Computed values

optB88-vdW//rev-vdW-DF2 run on CH3 adsorbed on Mo(321) precovered with 2.4 (Cp) per nm², 1.67 nm² cell (remark: the same calculation in rev-vdW-DF2 missed its lab check on clean surfaces; the layer has a lower arrangement that the search missed; the clean surface was searched harder than the layer; the clean surface's cell may differ in width) finished: coverage-induced change in adsorption energy from the clean surface (positive if weaker) = 0.39 eV
RPBE//rev-vdW-DF2 run on Rh(C2H4)2(acac) adsorbate on Rh(211) in the presence of 5.6 pre-adsorbed CH3 per nm², 1.78 nm² cell, acac: acetylacetonate (remark: the same calculation in rev-vdW-DF2 missed its lab check on clean surfaces; it binds differently on the clean surface) finished: coverage-induced change in adsorption energy from the clean surface (positive if weaker) = 2.88 eV
optB88-vdW//rev-vdW-DF2 run on Ru(C6H6)(chd) adsorbed on Ru(10-15) precovered with 1.2 chd per nm², 1.69 nm² cell, chd: 1,3-cyclohexadiene (remark: the same calculation in rev-vdW-DF2 missed its lab check on clean surfaces; an adsorbate's ring lies on the surface, and has nearly left its metal; an adsorbed state may be short-lived) finished: coverage-induced change in adsorption energy from the clean surface (positive if weaker) = 0.72 eV
rev-vdW-DF2 run on H2O adsorbed on the (211) face of iridium with an existing adlayer of 1.6 acac/nm², 1.82 nm² cell, acac: acetylacetonate (remark: this method missed its lab check on clean surfaces; the layer rearranges into a lower form than its reference; the search may have missed a lower arrangement of the layer; the clean surface's cell may differ in width) finished: coverage-induced change in adsorption energy from the clean surface (positive if weaker) = -0.10 eV